Computed values

La4YGa5 in P4/mmm, (101) surface, 3.6 Å film
functional: HSE12s
calculated band gap: 0.0 eV

LaVN2 in P3121, (10-10) surface, 6.4 Å film
functional: HSE12s
calculated band gap: 0.0 eV

V3PO7 in R3m, (11-20) surface, 4.0 Å film
functional: HISS
calculated band gap: 1.8 eV

antimony(III) telluride in P-3m1, no. 164, 2D slab, 3 layers
functional: HISS
calculated band gap: 0.8 eV
expt.: Sb2Te3 (phase not stated): band gap 0.3 eV (approximate value, p-type)

CoPt₄Ni₄ intermetallic in I4/mmm, no. 139, (100)-oriented surface, 4.0 Å film
functional: HISS
calculated band gap: 0.0 eV

KAg₂PSe₄ (100) in I-42m, no. 121, 10.3 Å film
functional: HISS
calculated band gap: 2.4 eV

In2TeSe in P-3m1
functional: HSE06+D3
calculated band gap: 1.0 eV

barium mercury antimonide (Ba₂HgSb₂) in Cmc2₁, no. 36
functional: HSEsol
calculated band gap: 0.5 eV

AuAsO₃ (100) in C2/m, no. 12, 4.8 Å film
functional: HISS+SOC
calculated band gap: 2.9 eV

potassium hexafluoroarsenate (010) in C2/m, no. 12, 11.5 Å film
functional: HISS
calculated band gap: 9.7 eV

CuAu₅Sn₄ intermetallic, (110)-oriented film, about 12 Å thick, with Ag for the outermost Sn
functional: vdW-DF2
calculated band gap: 0.0 eV

rubidium potassium tin antimonide (RbK₂SnSb₃) in Cm, no. 8, (010)-oriented surface, 8.6 Å film
functional: HSE
calculated band gap: 0.3 eV

Mg₃Au₄Zn intermetallic in P4/mmm, no. 123, (110)-oriented surface, 11.5 Å film
functional: HSE
calculated band gap: 0.0 eV

zirconium titanium germanide (ZrTi₃Ge₂) in Fmm2, no. 42
functional: HSE
calculated band gap: 0.0 eV

SrSbO₂Cl in P2₁/m, no. 11
functional: HSEsol
calculated band gap: 4.4 eV

Pd3Ag8 in C2/m, (001) surface, 9.8 Å film
functional: LDA
calculated band gap: 0.0 eV

Ca₃AgGa₃Sn₂ intermetallic in P-62m, no. 189, (10-10)-oriented surface, 12.5 Å film
functional: GGA-PBEsol
calculated band gap: 0.0 eV

ZrI₂Br in Amm2, no. 38
functional: HSE06+D3
calculated band gap: 1.0 eV

Hf₃ZrTi₂Ag₆ intermetallic in Cmm2, no. 35
functional: GGA-PBEsol
calculated band gap: 0.0 eV

hafnium indium nitride (Hf₆In₂N) in Fm-3m, no. 225
functional: HSE
calculated band gap: 0.0 eV

HfTaGe in P4/nmm, (101) surface, 10.2 Å film
functional: r²SCAN+SOC
calculated band gap: 0.0 eV

Cu₇In₆ intermetallic in R-3m, no. 166, (10-11)-oriented surface, 13.3 Å film
functional: r²SCAN
calculated band gap: 0.0 eV

calcium aluminum telluride (CaAl₂Te₄) in P4/nbm, no. 125, (100)-oriented surface, 8.0 Å film
functional: HSE
calculated band gap: 2.8 eV

titanium monotelluride in P4/nmm, no. 129, 2D slab, 2 layers
functional: LDA
calculated band gap: 0.0 eV

VNiGa intermetallic in I4mm, no. 107, (110)-oriented surface, 3.8 Å film
functional: LDA
calculated band gap: 0.0 eV

Sc₄Zr₅ intermetallic in I4/mmm, no. 139, (110)-oriented surface, 20.2 Å film
functional: HISS
calculated band gap: 0.0 eV

Mo₂S₂SeTe in Cm, no. 8, 2D slab, 1 layer
functional: LDA
calculated band gap: 1.4 eV

rubidium gold cadmium sulfide (RbAuCdS₂) in Pcca, no. 54, (001)-oriented surface, 7.0 Å film
functional: r²SCAN
calculated band gap: 2.3 eV
expt.: bulk RbAuCdS2 (orthorhombic): band gap 2.81 eV

RbCdInI₅Br in P1, no. 1
functional: GGA-PBEsol
calculated band gap: 1.8 eV

indium gallium aluminum telluride (In₂GaAlTe₄) in I-42m, no. 121
functional: LDA
calculated band gap: 0.0 eV

Na₃SbCo₂O₆ (010) in C2/m, no. 12, 13.6 Å film
functional: GGA-PBEsol
calculated band gap: 0.0 eV

Hf₂VS₄Te₂ in C2/m, no. 12, 2D slab, 2 layers
functional: HISS
calculated band gap: 0.0 eV